At the HSE06 on r2SCAN+rVV10 geometries level, La substituting for Hf paired with an O vacancy at the 180° domain wall on (100) in polar orthorhombic (Pca2₁) HfO2 (with the tetragonal pattern kept and the polar layers in register, charge +1, defect at (0.5, 0, 0.5) and (0.25, -0.25, 0.25) of the non-polar parent's cell, 3-fold O site, one defect per 51 Å² of wall, wall moving with oxygen staying in its cation tetrahedron) (remark: not checked against measurements; depends on the cell's width) shows a domain-wall motion barrier without the defect, for the same wall area of 0.337 eV.